Calculated properties

Crystal & Space group & Method & Result \\
\hline
Y$_{2}$RuSn$_{2}$ & Ibam, No. 72 & r2SCAN & occupation n_5p per Sn atom 2.8; barycentre of the filled part of the Sn 5p band referenced to the Fermi energy -2.46 eV \\
RbHgScF$_{6}$ & P312, No. 149 & r2SCAN & first-neighbor distance r(Sc–F) 2.03 Å; first-neighbor distance r(Hg–F) 2.31 Å; first-neighbor distance r(Rb–F) 2.84 Å \\
Sr$_{2}$NiN$_{2}$ & I4/mmm, No. 139 & r2SCAN shifted to the HSE06 gap & n$_{∞}$ 2.40; optical dielectric constant 5.76; n(589 nm) 2.63; double refraction at long wavelengths 0.463; birefringence value (Δn) at λ = 589 nm 0.596; direct optical absorption onset E$_{onset}$ at 1 μm⁻¹ 2.81 eV \\
Au2Bi3 & C2/c & r2SCAN+rVV10 & D(E$_{F}$) with spin-orbit interaction 0.36 per eV per atom \\
BaBi$_{2}$Mo$_{4}$O$_{16}$ & C2/c, No. 15 & r2SCAN & ΔH$_{f}$ -2.14 eV/atom \\
YbH$_{2}$P$_{2}$O$_{7}$ & C2/c, No. 15 & r2SCAN & mean Bader atomic volume of ytterbium 15.7 Å³; mean Bader atomic volume of hydrogen 1.3 Å³; mean Bader atomic volume of phosphorus 2.9 Å³; mean Bader atomic volume of oxygen 17.3 Å³ \\
LuPdIn & P$\bar{6}$2m, No. 189 & r2SCAN & absolute value of the nuclear quadrupole coupling constant of indium 126 MHz; max. NQR freq. (In) 19.3 MHz \\
Ba4SrAu & P21/m & r2SCAN & cell volume per atom 54.1 Å³/atom \\